Formula	Theory	Remark	Result
chalcopyrite ZnSnSb₂(100)/zinc-blende ZnTe(100) interface, coincidence cell 2	r2SCAN+rVV10 with HSE06 band edges	not checked against measurements	VBO (ZnSnSb₂ relative to ZnTe) 0.50 eV; CBO (ZnSnSb₂ relative to ZnTe) -1.17 eV
R-3m SrSn2As2(0001) on I-42d CuPN2(110)	r2SCAN+rVV10	-	closest atomic contact across the interface 2.20 Å; interfacial dipole shift -1.34 eV